Computed values

Crystal; Symmetry; Case; Method; Remark; Result
Cs4IrS2O2; P-1; -; SevenNet-0 (machine-learned potential); doubtful: the cell and its end members may not have kept one structure; energy relative to the composition-weighted average of Cs₄IrO₄ and Cs₄IrS₄ in their C2/m forms 17.41 meV atom⁻¹
orthorhombic AlAs₂Ga₃P₂; Amm2; Si replacing As (Si_As), 1 in 8; PBEsol; -; substitutional energy 1.59 eV
MgLa2Au3Ga4; P-4m2; -; r2SCAN+SOC; -; electronic DOS in a window of about ±0.4 eV centered on the Fermi energy 0.463 states/eV per atom
orthorhombic Al₅AsSe₃Te; Imm2; -; r2SCAN-L; -; mean atomic volume 20.9 Å³ per atom
orthorhombic MoSSe; Pmma; 2D slab, 1 layer; HSE06+D3; -; cleaving energy 0.35 J/m^2
monoclinic CaI₆Sr₂; C2/m; -; revTPSS; doubtful: it includes the strain energy of another functional's geometry; E_form -1.86 eV/atom
tetragonal Fe₅MnNi₄; P4/mmm; Co replacing Ni (Co_Ni) (next to 4 Fe, 4 Mn and 4 Ni), 12.5% Co; TASK; -; "electronic DOS in a window of about ±0.4 eV centered on the Fermi energy 0.625 states/eV per atom; near-EF spin polarization -60.01 %; net magnetic moment of the simulation cell (spin only) 41.4 Bohr magnetons; maximum local spin moment 3.513 Bohr magnetons"
orthorhombic Na₂O₇Te₂; Imma; Ag replacing Na (Ag_Na) (site 1 of 2), 1 in 8; HSE06; -; "calculated electronic gap between occupied and empty levels 1.151 eV; net magnetic moment of the simulation cell (spin only) 0.000 Bohr magnetons; maximum local spin moment 0.000 Bohr magnetons"
monoclinic Bi₂OS₂; C2/m; 2D slab, 2 layers; LDA; -; ionisation energy 5.45 eV
monoclinic NbS₅V; P2₁/m; W replacing vanadium (W_V), 1 in 4; rVV10; -; substitutional energy 0.65 eV
tetragonal Ir₄Ni; I4/m; -; vdW-DF3-opt2; -; electronic DOS in a window of about ±0.2 eV centered on the Fermi energy 1.247 states/eV per atom
Au2Al; Fm-3m; (110) surface, 12.7 Å film; HSE06; doubtful; electronic DOS in a window of about ±0.2 eV centered on the Fermi energy 0.380 states/eV per atom
D0c AlPt₃; -; Sb replacing Al (Sb_Al), 1 in 8; LDA; doubtful: it includes the strain energy of another functional's geometry; substitutional energy 2.01 eV
orthorhombic AsGa₄NP₂; Pmm2; neutral P-on-N antisite (P_N), 32-atom cell, from the pure elements; r²SCAN; -; formation enthalpy -1.04 eV
RaI4; P-1; -; PET-MAD-S 1.6 (machine-learned potential); -; "Hill-averaged shear modulus GH 5.97 GPa; VRH-averaged elastic modulus E 15.50 GPa; ν_VRH 0.298; speed of sound (longitudinal, polycrystalline) 1.947 km/s; aggregate shear-wave velocity VS 1.044 km/s; elastic Debye temperature θD 97.97 K"
tetragonal AuGaZr₄; P4/mcc; -; PBEsol; -; electronic DOS in a window of about ±0.4 eV centered on the Fermi energy 1.167 states/eV per atom